Simulation summary

In2O3 [Pnma]
functional: r2SCAN meta-GGA
formation energy: -1.63 eV/atom
experimental value: In2O3 (Ia-3): formation enthalpy -930.9 kJ/mol (298 K)

Li$_3$MnFe$_2$F$_{12}$ [Imm2, No. 44]
functional: r2SCAN+U
formation energy: -2.86 eV/atom

NaLaEuH$_6$ [P3, No. 143]
functional: r2SCAN meta-GGA
volume: 13.4 Å³/atom

RbKMnF$_6$ [F$\bar{4}$3m, No. 216]
functional: r2SCAN+U
volume: 16.0 Å³/atom

Pd$_2$F$_5$ [C222$_1$, No. 20]
functional: r2SCAN meta-GGA
density: 5.57 g/cm³
energy above competing phases: 32 meV/atom
cohesive energy: 3.22 eV/atom

CoReO4 [Cmmm]
functional: r2SCAN+U
density: 7.93 g/cm³

K3VO4 [Cmc21]
functional: r2SCAN meta-GGA
formation energy: -2.34 eV/atom

Fe$_9$Ge$_3$O$_{16}$ [R3m, No. 160]
functional: r2SCAN meta-GGA
formation energy: -1.58 eV/atom